DFT results

1. P3 Sc5 in P6_3/mcm: DFT (r2SCAN) interband part of Im ε(ω) at a photon energy of 0.5 eV 42, interband part of Im ε(ω) at a photon energy of 0.75 eV 34, interband part of Im ε(ω) at a photon energy of 1 eV 24, interband part of Im ε(ω) at a photon energy of 1.25 eV 17, interband part of Im ε(ω) at a photon energy of 1.5 eV 16, interband part of Im ε(ω) at a photon energy of 2 eV 10
2. BaMg2PtSi in I4mm: DFT (r2SCAN) PDOS(EF) of barium 5d orbitals per eV per atom of Ba 0.56, PDOS(EF) of platinum 5d orbitals per eV per atom of Pt 0.14, PDOS(EF) of silicon 3p orbitals per eV per atom of Si 0.53
3. Ca1 Y2 Zn1 in P4mm: DFT (r2SCAN) magnetic moment per atom 0.00 μB per atom
4. Co1 Ir2 Ru1 in I4/mmm: DFT (r2SCAN) mean interband ε″ (800–2500 nm) 59
5. Ag2 Ba1 Se2 in P-3m1: r2SCAN+rVV10 (remark: elastically unstable) elastic stiffness C11 82.2 GPa, elastic stiffness C12 38.4 GPa, elastic stiffness C13 36.8 GPa, elastic stiffness C33 83.5 GPa, elastic stiffness C44 -2.0 GPa, elastic stiffness C14 -0.4 GPa
6. V8Ga41 in R-3: DFT (r2SCAN) formation energy from the elements -0.17 eV atom⁻¹
7. Ir2 Mg8 Sn1 in Immm: DFT (r2SCAN) PDOS(EF) of iridium 5d orbitals per eV per atom of Ir 0.37, PDOS(EF) of tin 5s orbitals per eV per atom of Sn 0.031, PDOS(EF) of tin 5p orbitals per eV per atom of Sn 0.36
8. C8H20AgBiI5N in P-1: r2SCAN+rVV10 4d orbital population per Ag atom (occupied states) 9.9, occupied Ag 4d band center relative to the valence band maximum -2.54 eV, 6s orbital population per Bi atom (occupied states) 2.0, occupied Bi 6s band center relative to the valence band maximum -10.10 eV, 6p orbital population per Bi atom (occupied states) 2.3, occupied Bi 6p band center relative to the valence band maximum -3.29 eV